First-principles data

amorphous InGaO_x (In/Ga = 1/1), O atom (neighbours Ga at 1.86 Å (which has 3 O), In at 2.13 Å (6 O), In at 2.17 Å (6 O); 2.97 Å from the defect) at an O vacancy holding one H (charge 0; as H on metal; the missing O was bonded to 2 In and 1 Ga; nearest metals Ga at 2.0 Å, In at 2.0 Å, In at 2.1 Å, In at 3.7 Å and Ga at 3.7 Å)
functional: LAK on r²SCAN geometries
remark: a learned potential made the glass; it may ionize in a larger cell; this form is never the stable one in HSE06
integrated s spin density within the atom's PAW sphere: 0.008 electrons
p spin population ρp inside the atom's PAW sphere: 0.040 electrons

Si, substitutional gold next to vanadium in an interstitial position, charge +2, spin 1, about C2v symmetry, nucleus: Au with 4 Si at 2.42 to 2.48 Å and 1 V at 2.75 Å, part of the defect, 2.75 Å from the atom with the most spin
functional: r²SCAN on HSE06 geometries
site spin magnetisation (Voronoi-cell integration): -0.093 electrons

amorphous In-Ga-Zn oxide (In:Ga:Zn = 4:2:3), O atom (neighbours Ga at 1.91 Å (which has 4 O), Zn at 2.03 Å (4 O), In at 2.11 Å (4 O), In at 2.22 Å (5 O); 2.43 Å from the defect) at an O vacancy (charge +2; the missing O was bonded to 2 In, 1 Ga and 1 Zn; nearest metals In at 2.0 Å, Zn at 2.3 Å, Ga at 2.3 Å, In at 2.7 Å and In at 3.4 Å), 1 eV broadening, energy scale calibrated to ZnO's measured peak
functional: r²SCAN with a full core hole
remark: such values missed their lab check; a learned potential made the glass; the structure isn't a minimum in HSE06
O K-edge XANES onset energy at σ = 0.25 Mb: 532.20 eV
centroid energy of the O K-edge absorption spectrum between 528 and 548 eV: 538.55 eV
energy of the 1st of 4 peaks in the oxygen K-edge X-ray absorption spectrum: 533.7 eV
O K-edge NEXAFS peak energy (2nd peak out of 4): 535.3 eV
E_peak (O K-edge absorption, peak 3 of 4): 536.6 eV
O K-edge XANES peak energy (peak 4 of 4): 542.6 eV

gas-phase oxygen transfer TaHCp2 + N2O → TaH(O)Cp2 + N2
functional: PW6B95-D3(BJ)//ωB97X-D3(BJ)
remark: the same calculation in ωB97M-V missed its lab check on activation energies; strong spin-orbit coupling is left out; a far lower saddle may exist
298 K activation enthalpy for the singlet channel measured from the separated-reactant asymptote: -19.0 kJ/mol

NbN in P-6m2, tin interstitial migration
functional: r2SCAN meta-GGA
remark: not checked against measurements
in-plane migration barrier, (001) plane: 3.27 eV
upper bound on the 3D migration barrier: 3.50 eV
solution energy at the highest saddle point, relative to bulk Sn: 17.30 eV
true interstitial energy above the ground-state configuration on a host lattice site: 0.55 eV
diffusion barrier between interstitial sites, excluding paths that rest on a host atom's site: 3.01 eV

amorphous InGaO_x (In/Ga = 3/1), O atom (bonded to 2 In and 1 Ga; 2.21 Å from the defect) at an O vacancy holding two H (charge +2; as one H on metal and a hydroxyl; the missing O was bonded to 2 In and 2 Ga; nearest metals Ga at 1.8 Å, In at 2.4 Å, Ga at 2.4 Å, In at 2.4 Å and Ga at 3.4 Å)
functional: r2SCAN meta-GGA
remark: such values missed their lab check; a learned potential made the glass
¹⁷O quadrupolar coupling constant C_Q: 6.59 MHz
asymmetry parameter of the nuclear quadrupole interaction: 0.31

GaAs, zinc in an interstitial position, charge +1, 1 unpaired electron, no free-carrier scattering, 1e20 defects/cm³
functional: HSE06 (partly with r²SCAN force constants) + T-matrix and Boltzmann transport
remark: the same calculation in r2SCAN missed its lab check on dopants that give free carriers; the defect's scattering is probably a little low; leaves out scattering by the defect's spin or reorientation; from a small supercell, whose images affect the defect strongly
κL reduction at 300 K: 41 %
defect-induced thermal resistivity at 300 K: 15 m K/kW

gas-phase dissociative ionization e⁻ + Mo(CO)4(py) → Mo(CO)3(py) + CO⁺ + 2 e⁻, py: pyridine
functional: r²SCAN-D4//ωB97X-D3(BJ)
remark: not checked against measurements
minimum energy thermochemically required for the reaction at 0 K: 15.52 eV

perovskite GdScO3, (110) film at 0% biaxial strain, space group P-1, pseudocubic axes a ≤ b, single domain at 0 K and fixed strain
functional: DFT (PBEsol)
remark: not checked against measurements
minimum eigenvalue of the total (electronic + ionic) dielectric tensor: 22.1
second-largest eigenvalue of the total (electronic + ionic) dielectric tensor: 26.7
maximum static dielectric eigenvalue ε_max: 30.4

SiH4 adsorbed on Si-terminated PtSi(011) (axes b < a < c) precovered with 3.8 CH2CHCH2 per nm², 1.58 nm² cell
functional: optB88-vdW//rev-vdW-DF2
remark: the same calculation in rev-vdW-DF2 missed its lab check on clean surfaces
adsorption energy (negative values indicate binding): -0.37 eV
ΔΔE_ads vs. clean surface (positive = weaker binding): -0.09 eV

monoclinic ZrO2 in P2_1/c, iron-for-zirconium substitution, charge -2, spin 2, about C1 symmetry, nucleus: O with 3 Zr at 2.11 to 2.21 Å and 1 Fe at 2.24 Å, 2.24 Å from the atom with the most spin, mean of 2 alike
functional: r²SCAN on HSE06 geometries
¹⁷O quadrupolar coupling constant CQ: -0.75 MHz
site spin magnetisation (Voronoi-cell integration): 0.031 electrons

nucleophilic cleavage by F⁻ of the Si–N bond in the SiF3-NHSiH3 cluster model of Si3N4 in aqueous media, 4 further explicit waters, etchant at 1 mol/L, associative path
functional: ωB97M-V/SMD//B3LYP-D4
remark: this method missed its lab check; the change with temperature is unreliable; ωB97M-V's Si-N barriers are far below those from measured etch rates
ΔG‡ at 80 °C (maximum rise in G from the reactants or any prior minimum): 47.8 kJ/mol
log10(k_Eyring/s⁻¹) per bond at 80 °C with 1 mol/L etchant: 5.8

missing O atom near the interface of a HfO2 film on GaN(0001), 1.9 Å into the amorphous HfO2 from interface 2, the N face, (000-1), of GaN against HfO2, at a site bonded to 2 Hf
functional: HSE06 hybrid DFT
remark: one site in one model; this method missed its lab check
A_iso(177Hf) of the atom with the highest spin population, q = -1: 199.0 MHz

Ir(111) (clean surface), C atom (in C10H9Co2O4; bonded to O and Co, and to Ir of the surface; one of 2 alike) of reacted dicobalt hexacarbonyl tert-butylacetylene (split into C10H9Co2O4 (on Ir), 2 × CO (on Ir) and H (on Ir)), coverage 0.63 per nm²
functional: RPBE ΔSCF on r²SCAN+rVV10 geometries
remark: its lab check passed, but had no case like this; other products may be lower
C 1s binding energy (referenced to the Fermi level, calibrated to one measured line): 285.50 eV

H_i in a-Ga-Sn-O (Ga:Sn = 1:1), charge -1, with H bonded to Sn at 1.68 Å, and 1.97 Å from the nearest O
functional: r2SCAN meta-GGA
remark: a learned potential made the glass; this method's wavenumbers just missed their lab check
top harmonic frequency among the H vibrations: 2006 cm^-1
QB(H): -0.24 e

α-quartz SiO2(10-10), vicinal silanol density 7.6 nm⁻², band of the antisymmetric deformation of CH3 bonded to Si (6 modes per cell) at the reacting site after the step O-H* + SiMe3(NMe2) → O-SiMe3* + HNMe2, 1.3 nm² cell
functional: DFT (PBEsol)
remark: not checked against measurements; the product may have lower forms
IR intensity per cell with the field normal to the surface: 10 km/mol

gas-phase abstraction Si(CH3)3(N(CH3)2) + NH2 → Si(CH3)3(N(CH2)(CH3)) + NH3
functional: ωB97X-D3(BJ)
entropy of activation at 298 K and 1 bar (doublet pathway, from separated reactants): -140.1 J/(mol K)
ΔE_ZPE (doublet TS minus separated reactants): -0.7 kJ/mol

monoclinic HfO2, calcium–nitrogen defect pair (Ca_Hf–N_O), charge -2, spin 1/2, on the O site with 4 Hf at a mean 2.20 Å, about C1 symmetry, nucleus: O with 4 Hf at 2.11 to 2.30 Å, 2.6 Å from the atom with the most spin
functional: HSE06 hybrid DFT
remark: the sign means little, as η is near 1
¹⁷O quadrupolar coupling constant CQ: -0.76 MHz
nuclear quadrupole coupling asymmetry η: 0.94

amorphous HfO2 on an amorphous In3GaZn2O8 substrate, added N atom (bonded to 1 H at 1.01 Å, 1 Ga at 1.87 Å, 1 Zn at 1.91 Å and 1 Hf at 2.17 Å; 0.6 Å into the amorphous In3GaZn2O8 from the interface) at N on O's site with added H (charge 0; 0.9 Å into the amorphous In3GaZn2O8 from the interface) in a stack
functional: HSE06 ΔSCF
remark: atoms' shifts narrowly missed their lab check; one small model of the interface
N 1s peak position (binding energy, amorphous In3GaZn2O8 VBM at zero, calibrated to one experimental peak): 394.62 eV

amorphous InZnO_x (In/Zn = 1/3), O atom (neighbours Zn at 1.95 Å (which has 4 O), Zn at 2.14 Å (5 O), In at 2.24 Å (5 O), In at 2.27 Å (6 O)), defect-free, quenched sample 6, 1 eV broadening, energy scale calibrated to ZnO's measured peak
functional: r²SCAN with half a core hole
remark: not checked against measurements; a learned potential made the glass
oxygen K-edge photoabsorption cross section at peak 1 of 3: 1.09 Mb
peak absorption cross section at the oxygen K edge (2nd peak out of 3): 1.16 Mb
O K-edge XANES intensity at the top of peak 3 of 3 (as a cross section): 0.60 Mb

bulkward diffusion of B at tetragonal-phase MoSi2(110) (Mo/Si termination), 1.9 B atoms/nm², from its most stable site up to 2.15 Å deep to that 2.15 to 4.3 Å deep
functional: rev-vdW-DF2
remark: not checked against measurements; metastable, as a structure with a displaced host atom lies lower; the saddle leads to a state with a displaced host atom
overall ΔE‡ (no ZPE correction): 1.86 eV
ZPE correction to Ea: -0.03 eV
attempt frequency at 300 °C: 8.3e+12 s⁻¹

the reaction Co(CH2CHCH2)(CO)3* → Co(CH2CHCH)(CO)3* + H* on Si-terminated CoSi2(111) precovered with 8.1 Cl per nm², 1.49 nm² cell
functional: optB88-vdW//rev-vdW-DF2
remark: the same calculation in rev-vdW-DF2 missed its lab check on clean surfaces' barriers; the barrier may be too high, as the path starts above the reactants' lowest state; the layer rearranges into a higher form than its reference, and a lower one may exist; it binds differently on the clean surface
ΔETS relative to the clean surface (gas-phase reference for both): 1.87 eV

AlN, sulfur–scandium defect pair (S_N–Sc_Al), charge 0, spin 1/2, about Cs symmetry, nucleus: Al with 4 N at 1.85 to 1.95 Å, 2.81 Å from the atom with the most spin
functional: HSE06 hybrid DFT
²⁷Al quadrupolar coupling constant: 3.44 MHz
nuclear quadrupole coupling asymmetry η: 0.30
site spin magnetisation (Voronoi-cell integration): 0.016 electrons
PAW-sphere s spin population of the atom: 0.001 electrons
d contribution to the site's PAW-sphere spin magnetisation: 0.005 electrons

amorphous In-Ga-Zn oxide (In:Ga:Zn = 1:3:6), Ga atom (bonded to 4 O at 1.79 to 1.92 Å), defect-free, quenched sample 8
functional: LAK on r²SCAN geometries
remark: such values missed their lab check; a learned potential made the glass
⁷¹Ga C_Q: 16.1 MHz